Relaxed structures from a DFT study of Ti(N(CH3)2)2Cl2 adsorbed on Al-terminated Al3Ti(110) precovered with 2.9 CH3CH(CH2)CH3 per nm²

They can include metastable forms and reference structures, such as a clean host or a free molecule. Learned potentials proposed many of the starting structures, and made any amorphous part.

A slab (Al66C20Cl2H48N2Ti19), relaxed in rev-vdW-DF2 with the first 48 atoms held:
157
Lattice="10.842 0 0 -2.7105 12.9145 0 0 0 32.5" pbc="T T F"
Al 1.355 2.152 6
Al 4.066 2.152 6
Al 6.776 2.152 6
Al 9.487 2.152 6
Al -1.355 6.457 6
Al 1.355 6.457 6
Al 4.066 6.457 6
Al 6.776 6.457 6
Al -1.355 10.762 6
Al 1.355 10.762 6
Al 4.066 10.762 6
Al 6.776 10.762 6
Al 0 0 7.355
Ti 2.71 0 7.355
Al 5.421 0 7.355
Ti 8.132 0 7.355
Ti 0 4.305 7.355
Al 2.71 4.305 7.355
Ti 5.421 4.305 7.355
Al 8.132 4.305 7.355
Al 0 8.61 7.355
Ti 2.71 8.61 7.355
Al 5.421 8.61 7.355
Ti 8.132 8.61 7.355
Al 1.355 2.152 8.71
Al 4.066 2.152 8.71
Al 6.776 2.152 8.71
Al 9.487 2.152 8.71
Al -1.355 6.457 8.71
Al 1.355 6.457 8.71
Al 4.066 6.457 8.71
Al 6.776 6.457 8.71
Al -1.355 10.762 8.71
Al 1.355 10.762 8.71
Al 4.066 10.762 8.71
Al 6.776 10.762 8.71
Ti 0 0 10.066
Al 2.71 0 10.066
Ti 5.421 0 10.066
Al 8.132 0 10.066
Al 0 4.305 10.066
Ti 2.71 4.305 10.066
Al 5.421 4.305 10.066
Ti 8.132 4.305 10.066
Ti 0 8.61 10.066
Al 2.71 8.61 10.066
Ti 5.421 8.61 10.066
Al 8.132 8.61 10.066
Al 4.059 2.156 11.332
Al 9.481 2.153 11.319
Al 4.059 6.457 11.325
Al 9.481 6.461 11.332
Al -1.336 10.763 11.412
Al 1.375 10.768 11.411
Al 4.087 10.759 11.406
Al 6.797 10.767 11.411
Al 6.769 2.147 11.492
Al 1.345 2.154 11.485
Al 1.348 6.458 11.489
Al 6.766 6.455 11.496
Ti -0.054 4.31 12.729
Ti 5.37 4.3 12.737
Ti 2.736 8.627 12.763
Ti 8.155 8.626 12.763
Ti 0.028 12.913 12.763
Ti 5.452 12.905 12.752
Al 0.036 0.024 12.974
Al 5.454 0.018 12.963
Al 2.648 4.312 12.965
Al 8.061 4.313 12.998
Al 0.029 8.597 12.986
Al 5.453 8.601 12.979
Al 4.062 2.155 13.933
Al 9.476 2.159 13.905
Al 4.056 6.463 13.92
Al 9.468 6.457 13.928
Al -1.333 10.785 14.073
Al 1.375 10.757 14.084
Al 4.088 10.785 14.066
Al 6.8 10.762 14.071
Al 1.362 2.191 14.326
Al 1.338 6.462 14.34
Al 6.761 2.177 14.356
Al 6.766 6.483 14.359
H 5.353 8.719 16.14
H -0.743 8.042 16.205
C 6.753 1.77 16.346
C 1.128 2.191 16.33
H 6.236 0.791 16.39
H 8.835 1.183 16.403
H 3.703 3.281 16.417
C 1.444 6.307 16.353
C 6.627 6.25 16.369
H 0.305 1.464 16.48
H 8.772 3.692 16.459
H 6.726 5.157 16.5
H 2.026 5.38 16.511
H 4.469 6.395 16.483
H 0.711 3.176 16.61
H -0.576 5.564 16.596
H 2.065 7.135 16.746
H 2.808 0.934 16.862
H 6.098 2.494 16.863
H 7.512 6.703 16.853
C 8.105 1.695 17.069
C 0.122 6.245 17.131
C 5.354 6.739 17.072
C 5.294 8.265 17.143
C -0.52 7.629 17.205
C 2.288 1.825 17.266
C 3.304 2.958 17.397
C 8.634 3.095 17.378
H 4.363 8.615 17.619
Cl 1.299 11.273 17.606
H 0.173 8.328 17.701
H 6.145 8.651 17.732
H -1.459 7.606 17.78
H 9.6 3.058 17.903
H 2.844 3.844 17.865
H 4.161 2.655 18.02
H 7.918 3.64 18.016
H -1.429 9.947 18.23
H 4.93 12.767 18.157
C 8.029 0.865 18.355
H 5.221 5.031 18.43
H 0.726 4.659 18.51
C 0.32 5.682 18.543
C 5.213 6.131 18.472
H 8.102 11.13 18.457
H 1.039 0.615 18.577
C 1.741 1.459 18.65
H 9.023 0.771 18.824
H 4.275 6.45 18.956
C -2.049 10.446 18.989
H 7.361 1.352 19.083
H 1.2 2.315 19.089
H -0.633 5.651 19.098
H 1.022 6.31 19.113
H 6.053 6.452 19.111
H 2.543 1.173 19.35
H 5.05 0.513 19.447
H 8.188 9.671 19.498
Ti 0.631 10.978 19.744
N -1.227 11.182 19.938
C 4.983 0.418 20.539
Cl 1.143 8.919 20.498
H 8.115 12.573 20.462
H 6.006 0.287 20.938
H 4.576 1.363 20.948
C -2.005 11.883 20.938
N 1.431 12.207 20.906
H 8.257 11.171 21.556
H -1.355 12.472 21.596
C 1.321 12 22.34
H 0.687 11.129 22.564
H 2.316 11.817 22.787
H 0.88 12.887 22.833

A slab (Al66C20Cl2H48N2Ti19), relaxed in rev-vdW-DF2 with the first 48 atoms held:
157
Lattice="10.842 0 0 -2.7105 12.9145 0 0 0 32.5" pbc="T T F"
Al 1.355 2.152 6
Al 4.066 2.152 6
Al 6.776 2.152 6
Al 9.487 2.152 6
Al -1.355 6.457 6
Al 1.355 6.457 6
Al 4.066 6.457 6
Al 6.776 6.457 6
Al -1.355 10.762 6
Al 1.355 10.762 6
Al 4.066 10.762 6
Al 6.776 10.762 6
Al 0 0 7.355
Ti 2.711 0 7.355
Al 5.421 0 7.355
Ti 8.132 0 7.355
Ti 0 4.305 7.355
Al 2.71 4.305 7.355
Ti 5.421 4.305 7.355
Al 8.132 4.305 7.355
Al 0 8.61 7.355
Ti 2.711 8.61 7.355
Al 5.421 8.61 7.355
Ti 8.131 8.61 7.355
Al 1.355 2.152 8.71
Al 4.066 2.152 8.71
Al 6.776 2.152 8.71
Al 9.487 2.152 8.71
Al -1.355 6.457 8.71
Al 1.355 6.457 8.71
Al 4.066 6.457 8.71
Al 6.776 6.457 8.71
Al -1.355 10.762 8.71
Al 1.355 10.762 8.71
Al 4.066 10.762 8.71
Al 6.776 10.762 8.71
Ti 0 0 10.066
Al 2.711 0 10.066
Ti 5.421 0 10.066
Al 8.132 0 10.066
Al 0 4.305 10.066
Ti 2.71 4.305 10.066
Al 5.421 4.305 10.066
Ti 8.132 4.305 10.066
Ti 0 8.61 10.066
Al 2.711 8.61 10.066
Ti 5.421 8.61 10.066
Al 8.131 8.61 10.066
Al 1.37 2.154 11.297
Al 9.485 6.458 11.313
Al 1.36 10.758 11.317
Al 6.782 10.759 11.334
Al 6.794 2.147 11.367
Al 4.077 2.152 11.411
Al 6.775 6.437 11.427
Al 4.062 6.461 11.367
Al 9.516 2.136 11.479
Al 1.341 6.476 11.466
Al -1.349 10.759 11.472
Al 4.069 10.767 11.502
Ti 2.733 0.01 12.736
Ti 0.012 4.317 12.745
Ti 8.156 0.012 12.76
Ti 5.419 4.282 12.803
Ti 2.705 8.587 12.751
Ti 8.12 8.567 12.758
Al 8.163 4.219 12.941
Al -0.015 8.615 12.911
Al 5.448 0.002 12.994
Al 2.688 4.343 12.955
Al 5.408 8.567 13.045
Al -2.689 12.867 12.967
Al 1.35 2.129 13.854
Al 9.485 6.424 13.888
Al 1.378 10.736 13.902
Al 6.766 10.739 13.93
Al 4.006 6.45 14.044
Al 4.037 2.149 14.14
Al 6.832 2.111 14.058
Al 6.799 6.388 14.185
Al -1.367 10.692 14.29
Al 4.049 10.692 14.347
Al 9.55 1.985 14.412
Al 1.277 6.605 14.428
Ti 5.385 4.249 15.573
H 2.235 3.628 16.031
N 4.04 2.504 16.066
H 8.6 4.841 16.051
N 6.767 5.937 16.102
H -0.368 7.567 16.169
H 1.165 8.411 16.212
C -0.975 11.079 16.248
H 3.939 12.292 16.245
H 0.24 2.886 16.254
C 0.723 7.397 16.278
C 4.097 11.201 16.309
H -1.18 12.168 16.321
H 5.347 0.833 16.368
C 10.118 2.369 16.358
Cl 6.973 2.785 16.409
Cl 3.721 5.689 16.366
H 5.484 7.627 16.393
H 7.293 9.847 16.383
H 0.119 10.991 16.394
C 2.73 2.854 16.628
H 2.084 1.958 16.662
H 9.434 3.163 16.694
C 8.075 5.575 16.673
H 5.138 11.082 16.654
H 3.658 0.563 16.845
C 4.474 1.309 16.825
H 8.71 6.475 16.757
H 3.532 8.524 16.752
C 6.292 7.089 16.902
H 8.397 0.273 16.987
H 0.797 4.758 16.992
H 2.132 10.561 16.97
H 0.088 0.526 17.131
H 7.123 7.796 17.05
H 7.312 11.448 17.155
H -1.377 9.279 17.348
C 7.644 10.407 17.267
C -1.68 10.34 17.391
C 3.172 10.583 17.36
C 10.248 1.325 17.481
H 2.833 3.235 17.661
H 7.962 5.151 17.689
C 0.999 6.817 17.673
C 3.605 9.152 17.653
C 0.514 5.384 17.847
H 2.088 6.816 17.823
C 8.918 0.683 17.861
H 4.727 1.574 17.867
H -0.581 5.338 17.937
H 5.926 6.773 17.895
H 4.656 9.149 17.99
H 7.137 9.986 18.151
H 8.254 1.424 18.333
H 3 8.692 18.446
H 2.866 12.438 18.496
H 1.006 2.371 18.587
H 6.353 12.784 18.588
H -0.698 7.684 18.743
H 0.732 8.741 18.695
C -1.235 10.908 18.746
C 3.169 11.395 18.662
C 0.013 1.937 18.753
H 0.931 4.93 18.76
C 0.404 7.695 18.782
H -0.139 10.897 18.844
H -1.566 11.955 18.848
H 10.2 2.738 19.135
H 4.179 11.409 19.104
H 2.484 10.954 19.405
H 0.104 1.176 19.546
H -1.659 10.335 19.587
H 0.704 7.324 19.777

A slab (Al66C16H36Ti18), relaxed in rev-vdW-DF2 with the first 48 atoms held:
136
Lattice="10.842 0 0 -2.7105 12.9145 0 0 0 32.5" pbc="T T F"
Al 1.355 2.152 6
Al 4.066 2.152 6
Al 6.776 2.152 6
Al 9.487 2.152 6
Al -1.355 6.457 6
Al 1.355 6.457 6
Al 4.066 6.457 6
Al 6.776 6.457 6
Al -1.355 10.762 6
Al 1.355 10.762 6
Al 4.066 10.762 6
Al 6.776 10.762 6
Al 0 0 7.355
Ti 2.711 0 7.355
Al 5.421 0 7.355
Ti 8.132 0 7.355
Ti 0 4.305 7.355
Al 2.71 4.305 7.355
Ti 5.421 4.305 7.355
Al 8.132 4.305 7.355
Al 0 8.61 7.355
Ti 2.711 8.61 7.355
Al 5.421 8.61 7.355
Ti 8.131 8.61 7.355
Al 1.355 2.152 8.71
Al 4.066 2.152 8.71
Al 6.776 2.152 8.71
Al 9.487 2.152 8.71
Al -1.355 6.457 8.71
Al 1.355 6.457 8.71
Al 4.066 6.457 8.71
Al 6.776 6.457 8.71
Al -1.355 10.762 8.71
Al 1.355 10.762 8.71
Al 4.066 10.762 8.71
Al 6.776 10.762 8.71
Ti 0 0 10.066
Al 2.711 0 10.066
Ti 5.421 0 10.066
Al 8.132 0 10.066
Al 0 4.305 10.066
Ti 2.71 4.305 10.066
Al 5.421 4.305 10.066
Ti 8.132 4.305 10.066
Ti 0 8.61 10.066
Al 2.711 8.61 10.066
Ti 5.421 8.61 10.066
Al 8.131 8.61 10.066
Al 1.355 10.759 11.32
Al 6.78 10.766 11.337
Al 6.777 2.15 11.372
Al 1.369 2.153 11.354
Al 4.068 2.151 11.4
Al 4.067 6.465 11.388
Al 6.772 6.453 11.406
Al 9.473 6.453 11.366
Al 9.496 2.144 11.475
Al 1.347 6.467 11.483
Al -1.35 10.757 11.496
Al 4.063 10.77 11.487
Ti 2.732 0.006 12.748
Ti 8.139 0.01 12.736
Ti -0.002 4.301 12.757
Ti 5.42 4.298 12.77
Ti 2.705 8.61 12.755
Ti 8.109 8.601 12.754
Al 2.729 12.883 12.936
Al 0.013 0.029 12.975
Al 8.137 4.238 12.991
Al 2.701 4.372 12.98
Al -0.012 8.567 12.992
Al 5.397 8.646 12.999
Al 1.351 10.738 13.913
Al 6.77 10.785 13.937
Al 6.764 2.111 14.01
Al 1.402 2.171 13.973
Al 4.077 2.151 14.043
Al 9.436 6.435 13.995
Al 4.075 6.483 14.032
Al 6.76 6.45 14.052
Al 9.485 2.155 14.338
Al -1.366 10.766 14.33
Al 4.064 10.778 14.332
Al 1.35 6.427 14.365
H 2.431 4.073 16.093
C 9.827 2.096 16.339
H 7.328 9.292 16.26
C 3.847 11.194 16.305
H 3.243 12.123 16.313
C 1.108 6.541 16.382
H 4.421 8.482 16.439
C -1.16 10.804 16.351
H 0.039 1.775 16.455
H 7.058 2.135 16.54
H -1.115 8.644 16.541
H 8.739 0.251 16.6
H 0.106 6.145 16.642
H 1.072 7.628 16.588
H -0.111 11.091 16.554
H 9.793 3.134 16.722
H 4.84 11.481 16.699
H -1.774 11.647 16.727
H 2.295 9.76 16.785
H 3.152 6.266 17.02
C 2.18 4.358 17.128
C -1.508 9.512 17.11
C 8.926 1.177 17.179
C 7.824 9.336 17.245
C 3.237 10.141 17.235
C 2.15 5.877 17.295
H 1.195 3.924 17.366
C 4.195 8.963 17.407
C 7.577 1.832 17.47
H 2.925 3.894 17.795
H 7.571 8.406 17.78
H 5.147 9.314 17.834
H 7.389 10.181 17.808
H 6.902 1.152 18.012
H 7.711 2.746 18.072
H 3.785 8.199 18.082
H 10.563 0.256 18.297
H 0.247 9.571 18.411
C 9.608 0.768 18.491
C -0.846 9.488 18.493
H 2.169 11.575 18.498
C 2.896 10.755 18.599
C 1.886 6.236 18.763
H 1.845 7.326 18.912
H -1.078 8.553 19.03
H 8.969 0.089 19.08
H 9.821 1.655 19.109
H 0.916 5.822 19.085
H -1.204 10.332 19.106
H 3.806 11.165 19.067
H 2.473 10.006 19.287
H 2.665 5.826 19.426
